amorphous InGaZnO4 of low density (5.24 g/cm³), O atom (of those within 4 Å) whose 1s level changes most at an O vacancy holding two H (charge 0) / HSE06 on r2SCAN geometries (remark: such values missed their lab check; a learned potential made the glass; some sites include a lasting rearrangement of the glass) / size of the quadrupole coupling C_Q of ¹⁷O (mean over 8 sites): 3.52 MHz / size of the quadrupole coupling C_Q of ¹⁷O (lowest of 8 sites): 1.19 MHz / size of the quadrupole coupling C_Q of ¹⁷O (highest of 8 sites): 5.11 MHz / scatter (1σ) of the size of the quadrupole coupling C_Q of ¹⁷O (over 8 sites): 1.45 MHz